First-principles data

TM gives Mo2ZnC (R-3m) a density of states N(E) averaged over approximately EF ± 0.2 eV of 0.762 states/eV per atom and an average Fermi velocity of 3.550 10⁵ m/s.

r²SCAN predicts that TaRhNi4 (F-43m) ((111) biaxial strain, ε = +1%) has a density of states N(E) averaged over approximately EF ± 0.2 eV of 1.041 states/eV per atom, an E_strained − E_unstrained of 3.332 meV/atom and an average in-plane stress (tensile positive) of 4.331 GPa.

WC predicts that Sr2HfTiSe6 (P4mm) (at p = 0.5 GPa) has a density of states N(E) averaged over approximately EF ± 0.2 eV of 0.190 states/eV per atom.

LDA gives YRh2P2 (P4/nmm) (ε_[001] = +2%, uniaxial) a density of states N(E) averaged over approximately EF ± 0.2 eV of 0.475 states/eV per atom.

optB88-vdW predicts that A15 niobium-germanium (remark: doubtful: the average over energy may be far from the value at the Fermi level itself, and can even change the other way) has a density of states N(E) averaged over approximately EF ± 0.2 eV of 1.464 states/eV per atom.

BEEF-vdW gives RuIrAg3Al5 (Cm) a density of states N(E) averaged over approximately EF ± 0.2 eV of 0.321 states/eV per atom.

rVV10 gives In3Te4 (R-3m) (ε_[1-100] = +1.6%, uniaxial) a density of states N(E) averaged over approximately EF ± 0.2 eV of 0.276 states/eV per atom, an E_strained − E_unstrained of 1.263 meV/atom and a uniaxial stress (tension positive) of 0.751 GPa.

PBEsol gives AgCu3Zn4 (P4/mmm) (+1.5% uniaxial strain along [001], other dimensions held) a density of states N(E) averaged over approximately EF ± 0.2 eV of 0.260 states/eV per atom, an E_strained − E_unstrained of 1.225 meV/atom and a uniaxial stress (tension positive) of 1.900 GPa.